Calculated properties

- Ni2PtZn (P4/mmm): r²SCAN theoretical Eg^SOC 0.00 eV
- Au5In (R32): r²SCAN theoretical Eg^SOC 0.00 eV
- LaIrZn2 (Cmcm): r²SCAN theoretical Eg^SOC 0.00 eV
- Ta4NbMn5 (P4/mmm): r²SCAN theoretical Eg^SOC 0.00 eV
- Sr4ThN4 (C2/m): r²SCAN theoretical Eg^SOC 0.00 eV
- BaGaSbF (P4/nmm): r2SCAN+rVV10 theoretical Eg^SOC 0.00 eV
- Cu2PtTe6 (P-31m): r2SCAN+rVV10 theoretical Eg^SOC 0.00 eV
- Ca3PaN4 (P2/c): r²SCAN theoretical Eg^SOC 0.00 eV
- FeCo5Pt12 (Cmmm): r²SCAN theoretical Eg^SOC 0.00 eV
- HfTaMn2Ir2Al2 (P-4m2): r²SCAN theoretical Eg^SOC 0.00 eV
- Y12Ni5Sn (Immm): r²SCAN theoretical Eg^SOC 0.00 eV
- Mg4SnBi (C2/c): HSE theoretical Eg^SOC 0.00 eV